formula	symmetry	case	method	theoretical maximum bandgap in the neighbourhood of the Fermi energy [eV]	theoretical gap between the highest occupied and lowest unoccupied levels [eV]
BeHg3Te4	I-42m, #121	Au_{Hg} center (site 2 of 2), site fraction 1/12	r2SCAN	0.316	0.000